Calculated properties

According to the study of adsorption in HSE06 (starting from r2SCAN's structures), the (101) tetragonal Al₂TeO₆ surface (P4₂/mnm, no. 136) has an E_ads of OH (HSE06) of 1.94 eV. At the the study of adsorption in HSE06 (starting from r2SCAN's structures) level, the (110) surface of Ti3Ni5 (P4/mmm) shows an E_ads of OH (HSE06) of -1.98 eV, a Cl adsorption energy (HSE06) of -2.33 eV and a HSE06-calculated ΔE_Cl* − ΔE_OH* of -0.35 eV. At the the study of adsorption in HSE06 (starting from r2SCAN's structures) level, the (210) surface of ThNi2Zn9 (I41/amd) shows an E_ads of OH (HSE06) of -1.67 eV, a Cl adsorption energy (HSE06) of -2.33 eV and a HSE06-calculated ΔE_Cl* − ΔE_OH* of -0.655 eV. According to the study of adsorption in HSE06 (starting from r2SCAN's structures), the (010) monoclinic Hg₂WO₄ surface (C2/c, no. 15) (remark: at this coverage) has an E_ads of OH (HSE06) of 2.06 eV. According to the study of adsorption in HSE06 (starting from r2SCAN's structures), the (101) orthorhombic La₃NbO₇ surface (Cmcm, no. 63) has an E_ads of OH (HSE06) of 1.11 eV. At the the study of adsorption in HSE06 (starting from r2SCAN's structures) level, the (10-12) surface of La2GdO3 (P-3m1) shows an E_ads of OH (HSE06) of -2.03 eV. According to the study of adsorption in HSE06 (starting from r2SCAN's structures), the (011̄2) delafossite CuAlO₂ surface (R3̄m, no. 166) has an E_ads of OH (HSE06) of 0.91 eV. According to the study of adsorption in HSE06 (starting from r2SCAN's structures), the (100) surface of Ta6SnSb (Pm-3) has an E_ads of OH (HSE06) of -2.277 eV.